DFT results

HfTi₂S₄Se₂ [P-3m1] (on the lattice of HfZr2S4Se2) was studied in HSE06+BSE, where its lowest direct exciton binding energy equals 0.151 eV, its E_X (lowest bright state) equals 0.934 eV and its optical absorption threshold at 10 per micron equals 0.827 eV.
Within HSE03, CsAu2Br3 [Cmcm] is found to have a computed energy gap of 2.3 eV.
Within PBEsol, a two-dimensional crystal of GeSbGaTe₄ (remark: doubtful) is found to have an E_vac − E_F of 4.6 eV.
Within vdW-DF-cx, Hf₂CSb [P6₃/mmc] is found to have a volume of 17 Å³ per atom.